First-principles data

PBE+D3(BJ) run on 2H-WSe2 in P63/mmc, +2.4% biaxial strain in the (0001) plane finished: calculated band gap Eg = 0.85 eV [measured: WSe2 (P63/mmc): band gap 1.2 eV (n-type)]
DFT (PBE) run on Sc4CN3 in Pm-3m finished: formation energy from the elements = -1.47 eV per atom
r2SCAN+rVV10 run on Sc2AlP3 in P-6m2 finished: density of states N(E) averaged over approximately EF ± 0.2 eV = 0.158 states/eV per atom
PET-OMAD-S (machine-learned potential) run on TaWMoN3 in P3m1 finished: cell volume per atom = 10.2 Å³/atom
AM05 run on MgLaYO4 in I4mm finished: calculated band gap Eg = 2.73 eV
DFT-LDA run on Al2NI in P-6m2 finished: calculated band gap Eg = 0.00 eV
r2SCAN meta-GGA run on FeCo2 in P-6m2 finished: magnetization M = 2.00 μB/atom
r2SCAN meta-GGA run on CuO in P42/mmc, +2% uniaxial strain along [110] finished: density of states N(E) averaged over approximately EF ± 0.2 eV = 0.554 states/eV per atom, ⟨vF⟩ = 2.951 10⁵ m/s, strain-induced change in total energy = 0.260 meV atom⁻¹, uniaxial stress (tension positive) = 0.401 GPa